First-principles data

Formula, System, Functional, Remark, Result
amorphous WO3 with 4.1 OH per nm² (a model of tungsten's native oxide), "reaction O-H* + HfCp2Me2 → O-Hf(C5H5)2Me* + CH4 (HfCp2Me2 = bis(cyclopentadienyl)dimethylhafnium), 1.46 nm² cell", HSE06-D3(BJ)//r²SCAN+rVV10, r2SCAN+rVV10 missed its lab check on barriers; a lower path may exist; one patch of a glass that a learned potential made, ΔE‡ (from the adsorbed state) -0.09 eV; transition-state energy relative to the separated reactants -0.96 eV
MgF2(110) surface, "ligand transfer F* + Hacac → acac* + HF, which hands acac to a top Mg atom (originally bonded to 5 F), 1.58 nm² cell", r²SCAN+rVV10, this method missed its lab check on barriers; a lower path may exist; no saddle was found; the product has a lower form, ΔE‡ relative to the adsorbed state 2.46 eV
"silanol-terminated SiO2(101) in the α-cristobalite structure, α_OH = 4.9 OH/nm² (single silanols only)", "reaction O-SiH2(NHtBu)* + NH3 → O-SiH2(NH2)* + tBuNH2 (co-reactant's ligand exchange; following O-H* + SiH2(NHtBu)2 → O-SiH2(NHtBu)* + tBuNH2; the grafted Si is bonded to one O of the surface), 1.63 nm² cell", ωB97M-V//r²SCAN+rVV10 with a CCSD(T) cluster correction, r2SCAN+rVV10 missed its lab check on barriers; a higher saddle may lie on the way; a lower path may exist, "transition-state energy relative to the adsorbed state 0.99 eV; transition-state energy relative to the separated reactants 0.38 eV; max(E_j − E_i) over all states i and later states j of the reaction path, including the desorbed state 1.05 eV"
slab of Si(110) whose top-layer atoms are each capped with one H, "etch step (*Si)(*SiH)2SiH + H2O(g) → (*Si)(*SiH)2Si(OH) + H2(g) (H2O replacing H), 1.25 nm² cell", HSE06-D3(BJ)//r²SCAN+rVV10, r2SCAN+rVV10 missed its lab check on barriers, "intrinsic activation barrier (referenced to the adsorbed reactants) 1.60 eV; transition-state energy relative to the separated reactants 1.47 eV; reverse barrier from the adsorbed products 2.01 eV; max(E_later − E_earlier) over all pairs of states on the reaction pathway, desorption included 1.60 eV"
"clean Si(001)-2×1, with one Ge atom just under the site", "reaction SiH2Cl2(g) → SiHCl2* + H* (dissociative adsorption) at the two atoms of one dimer (bare Si and bare Si), 2.36 nm² cell", HSE06-D3(BJ)//r²SCAN+rVV10, r2SCAN+rVV10 missed its lab check on barriers, transition-state energy relative to the adsorbed state 0.23 eV; transition-state energy relative to the separated reactants -0.39 eV; backward reaction barrier 2.12 eV; energetic span of the reaction path (largest rise from any state to a later one) 0.23 eV
unpassivated InP(110) surface, "etch step *InF + F2(g) → *InF-F + F (on 1 P) (F2 splitting its F-F bond; once the site has reacted with 1 F2), 1.47 nm² cell", RPBE//r²SCAN+rVV10, not checked against measurements; a barrierless path may exist; a higher saddle may lie on the way; a lower path may exist; the saddle covers only a later part of the step, E_a from the initial state of the path 0.19 eV; transition-state energy relative to the separated reactants -5.16 eV
a-MoO3 surface (4.1 OH nm⁻²) representing the native oxide of molybdenum, "reaction O-H* + hexyne → O-(hexyne·H)* (hexyne = 3-hexyne), 1.46 nm² cell", rev-vdW-DF2//r²SCAN+rVV10, r2SCAN+rVV10 missed its lab check on barriers; one patch of a glass that a learned potential made, ΔE‡ (from the adsorbed state) 0.72 eV; transition-state energy relative to the separated reactants 0.22 eV
clean (111) surface of copper, "reaction SiMe2(NMe2)2 → C6H17N2Si* + H* (by C-H scission; SiMe2(NMe2)2 = bis(dimethylamino)dimethylsilane), 0.88 nm² cell", optB88-vdW//r²SCAN+rVV10, r2SCAN+rVV10 missed its lab check on barriers, ΔE‡ (from the adsorbed state) 0.98 eV; transition-state energy relative to the separated reactants 0.04 eV
clean ruthenium (0001) surface, "reaction N2H4 → NH2* + NH2* (dissociative adsorption), 1.01 nm² cell", RPBE//r²SCAN+rVV10, r2SCAN+rVV10 missed its lab check on barriers, transition-state energy relative to the adsorbed state 0.29 eV; transition-state energy relative to the separated reactants -0.47 eV; backward reaction barrier 1.84 eV
clean (110) surface of molybdenum, "reaction hexyne → C6H9* + H* (by C-H scission; hexyne = 3-hexyne), 1.12 nm² cell", optB88-vdW//r²SCAN+rVV10, r2SCAN+rVV10 missed its lab check on barriers, ΔE‡ (from the adsorbed state) 0.54 eV; transition-state energy relative to the separated reactants -3.46 eV
"amorphous Si3N4 film surface with NH2 and NH site densities of 4.3 and 4.3 nm⁻², respectively", "reaction [C2H3O2]* + Hf(OiPr)4 → OiPr* + [C2H3O2]Hf(OiPr)3 (Hf(OiPr)4 = tetraisopropoxohafnium) at a full inhibitor layer of acetic acid (bound by AcOH + NH2* → C2H3O2* + NH3; 4.3 per nm²), 1.16 nm² cell", r²SCAN+rVV10, not checked against measurements; crowded by its periodic images; its edge-sharing tetrahedra may be unusually reactive; one patch of a glass that a learned potential made; the slab has a lower form, ΔE‡ (from the adsorbed state) 2.42 eV
clean (001)-oriented slab of monoclinic HfO2, "etch step (*F)3(*O)2(*OH)HfF → the surface without it + HfF4(g) (HfF4 leaving; once the site has reacted with 4 HF), 1.06 nm² cell", rev-vdW-DF2//r²SCAN+rVV10, "not checked against measurements; it's only for a move to another site; the saddle may be that of another motion; the surface is metastable, as it has a lower form", activation energy 1.39 eV; reverse barrier from the adsorbed products 0.74 eV; largest cumulative energy rise from any state to a later one on the reaction and desorption pathway 2.92 eV
amorphous Al2O3 with 7.2 OH per nm², "reaction Hf(MeCp)2Me(OMe) → Hf(MeCp)2(OMe)* + Me* (Hf(MeCp)2Me(OMe) = methoxo(methyl)bis(methylcyclopentadienyl)hafnium), 2.22 nm² cell", r²SCAN+rVV10, this method missed its lab check on barriers; includes a rearrangement of the surface; one patch of a glass that a learned potential made; the slab has a lower form, ΔE‡ (from the adsorbed state) 1.11 eV
(110) surface of tungsten carrying 3.5 O per nm² on the terrace, "etch step *WO + *O → WO2(g) (the W is an adatom, and takes O from the terrace), 1.13 nm² cell", r²SCAN+rVV10, not checked against measurements, "activation energy 0.52 eV; E_a,reverse relative to an intermediate 0.45 eV; largest cumulative energy rise from any state to a later one on the reaction and desorption pathway 6.39 eV"
bridged organosilica glass (SiCOH) with 25% CH2 and 75% O bridges (simulated as Si32C16O48H32), "reaction Si-O + HF → Si-F + H-O of one molecule with one Si-O bond, at the bond with the lowest transition state found", PBE0-D3(BJ) on r²SCAN+rVV10 geometries, "barely checked against measurements; the glass is a bond-switching model; probably about 0.2 eV too low, to judge by coupled cluster on molecules", ΔE‡ relative to the molecule's lowest minimum beside the bond 0.97 eV
hydroxylated wurtzite ZnO(0001) (5.6 bridging OH nm⁻²), "reaction O-H* + SnBr4 → O-SnBr3* + HBr (first ligand exchange), 1.08 nm² cell", ωB97M-V//r²SCAN+rVV10, r2SCAN+rVV10 missed its lab check on barriers; a higher saddle may lie on the way; the polar slab has an unscreened field; the saddle covers only a later part of the step; the saddle may be that of another motion, "transition-state energy relative to the adsorbed state 2.30 eV; transition-state energy relative to the separated reactants -0.64 eV; reverse barrier from the adsorbed products -0.01 eV; max(E_j − E_i) over all states i and later states j of the reaction path, including the desorbed state 2.74 eV"
"AlN(0001), with NH2 on three in four of the top Al atoms and NH3 on the rest", "reaction N-H* + Hf(NEtMe)4 → N-Hf(NEtMe)3* + HNEtMe (Hf(NEtMe)4 = tetrakis(ethylmethylamido)hafnium), 1.00 nm² cell", HSE06-D3(BJ)//r²SCAN+rVV10, r2SCAN+rVV10 missed its lab check on barriers; crowded by its periodic images; the polar slab has an unscreened field, ΔE‡ (from the adsorbed state) 1.04 eV; transition-state energy relative to the separated reactants 0.00 eV
"otherwise H-covered Si(001)-2×1, with one As atom in the nearest like top site that isn't bonded to the site", "reaction SiH2Cl2(g) → SiH2Cl* + Cl* (dissociative adsorption) at the two atoms of one dimer (bare Si and bare Si), no H on As, 2.36 nm² cell", r²SCAN+rVV10, this method missed its lab check on barriers, transition-state energy relative to the adsorbed state 0.06 eV; transition-state energy relative to the separated reactants -0.36 eV; backward reaction barrier 2.07 eV; energetic span of the reaction path (largest rise from any state to a later one) 0.06 eV
"H-covered pseudomorphic Si0.75Ge0.25(001)-2×1 with the in-plane lattice of Si, film strain −1.0%", "reaction H* + H* → H2(g) (recombinative desorption) at neighbouring atoms of two dimers in one row (Si-H and Si-H), 2.36 nm² cell", RPBE//r²SCAN+rVV10, r2SCAN+rVV10 missed its lab check on barriers; one random arrangement of the alloy, "activation energy 2.14 eV; reverse barrier from the adsorbed products 0.00 eV; max(E_j − E_i) over all states i and later states j of the reaction path, including the desorbed state 2.14 eV"
glassy MgSiO3, "reaction Si-O + NH3 → Si-NH2 + H-O of one molecule with one Si-O bond, at one 1.56 Å bond picked for a low transition state and for a low product, with the attacked Si bonded to 4 O, and the leaving O to 1 Si and 1 Mg at an angle of 135° to the bond", r²SCAN+rVV10, "barely checked against measurements; a learned potential made the glass; other bonds change too; probably about 0.2 eV too low, to judge by coupled cluster on molecules; the search is unsure in glasses with a metal; includes the molecule's move from another atom, where it may react more easily; the attacked bond doesn't fully break; a higher saddle may lie on the way", ΔE‡ relative to the molecule's lowest minimum beside the bond 1.49 eV
amorphous InGaZnO4 with a surface OH concentration of 6.9 per nm², "reaction O-SiH2(NHtBu)* + H2O → O-SiH2(OH)* + tBuNH2 (co-reactant's ligand exchange; following O-H* + SiH2(NHtBu)2 → O-SiH2(NHtBu)* + tBuNH2; the grafted Si is bonded to one O of the surface), 1.16 nm² cell", r²SCAN+rVV10, this method missed its lab check on barriers; one patch of a glass that a learned potential made, "transition-state energy relative to the adsorbed state 0.45 eV; transition-state energy relative to the separated reactants -0.26 eV; reverse barrier from the adsorbed products 0.77 eV; max(E_j − E_i) over all states i and later states j of the reaction path, including the desorbed state 0.61 eV"
"NH2/OH/NH-terminated amorphous Si2N2O (1.7, 3.4 and 3.4 groups/nm², respectively)", "reaction Ge2H6 → Ge2H5* + H* (with the H going to the surface's N or O, opening one of the surface's Si-N bonds), 1.18 nm² cell", r²SCAN+rVV10, this method missed its lab check on barriers; an unconfirmed saddle; its edge-sharing tetrahedra may be unusually reactive; one patch of a glass that a learned potential made; the saddle may be that of another motion; the slab has a lower form, ΔE‡ (from the adsorbed state) 1.68 eV; transition-state energy relative to the separated reactants 1.21 eV
pristine (100) surface of TiN, "reaction SiMe3Cl → C3H8ClSi* + H* (by C-H scission, with the H going to the surface's N; SiMe3Cl = chlorotrimethylsilane), 1.16 nm² cell", rev-vdW-DF2//r²SCAN+rVV10, r2SCAN+rVV10 missed its lab check on barriers; its electronic state is in doubt, ΔE‡ (from the adsorbed state) 1.08 eV; transition-state energy relative to the separated reactants 0.51 eV
"Ge(100) (clean, p(2×2), buckled dimers)", "etch step PF3(g) → F (on 1 Ge) + PF2 (on 1 Ge) (PF3 breaking its P-F bond), 1.28 nm² cell", rev-vdW-DF2//r²SCAN+rVV10, not checked against measurements; a higher saddle may lie on the way, intrinsic activation barrier (referenced to the adsorbed reactants) 0.42 eV; transition-state energy relative to the separated reactants -0.10 eV; ΔE‡_rev 0.30 eV